When Y2AuSn (Amm2, No. 38) is calculated with r2SCAN, the bulk elastic modulus is 78 GPa.
We ran r²SCAN+rVV10 on a (110)-oriented surface of AlCl3 (C2/m, No. 12) and found that its surface energy γ is 0.09 J m⁻².
When Tl5Cd2Te5 (C2/m, No. 12) is calculated with r²SCAN+rVV10, the plasma frequency ω_p along a is 2.07 eV, the unscreened plasma frequency along b is 2.07 eV, the plasma energy along the c direction is 2.42 eV and the maximum plasma frequency over all directions is 2.42 eV.
When Nb2AsS10 (P2_12_12, No. 18) is calculated with r2SCAN, the r2SCAN electronic dielectric constant is 5.41.
We ran HSE06 on SrCdBiH (P4/nmm) and found that its calculated direct band gap is 1.00 eV.
When Hf7SiO16 (P1, No. 1) is calculated with PBE0, the electronic contribution to the dielectric constant is 4.15, the lowest zone-centre optical mode frequency is 63 cm⁻¹ and the highest Γ-point phonon frequency including LO–TO splitting is 834 cm⁻¹.
When Ca4Al6O13 (I-43m, No. 217) is calculated with HSE06, the calculated direct band gap is 5.58 eV.
When Bi2NiMnO6 (C2/c, No. 15) is calculated with r²SCAN+U, the net magnetic moment μ is 0.50 μB per atom. Experiment gives Bi2NiMnO6 (monoclinic double perovskite, C2) a saturation moment per atom of 0.41 μB (ceramic, 5 K, magnetic hysteresis loop).
When Sr4FeIrO8 (Cmmm, No. 65) is calculated with time-dependent r²SCAN, the main peak position of the TDDFT energy-loss function is 31.8 eV.
We ran HSE06, with r²SCAN's spin-orbit correction on NaLiTe (Pnma, No. 62) (wavelength: 230, thickness: 2000, diameter: 80, bias: 5, gap: HSE06, bands: semilocal) and found that its calculated band gap energy E_g of the photodiode material is 3.24 eV.
When Nb4O5 (P4_2/nmc, No. 137) is calculated with r2SCAN, the net magnetic moment μ is 0.00 μB per atom.
We ran r2SCAN on Ni9In3H2 (P-3m1, No. 164) (remark: the magnetic order is undecided) and found that its net magnetic moment μ is 0.05 μB per atom.